PET-OMat-S (machine-learned potential) run on FeGe2Te2Se in P1 (remark: not the ground state) finished: V/N = 25 Å³ per atom
SevenNet-l3i5 (machine-learned potential) run on Ni₂Co₃Si₁₀ in Immm finished: lowest ω_opt(Γ) (< 0 if imaginary) = 76.95 cm^-1
SevenNet-l3i5+D3(BJ) (machine-learned potential) run on Ga₃B₃N₅As in Cm, +0.8% uniaxial strain along [100] finished: V/N = 11 Å³ per atom
rVV10 run on NbRuS₄ in P6̄m2 finished: lowest ω_opt(Γ) (< 0 if imaginary) = 24.08 cm^-1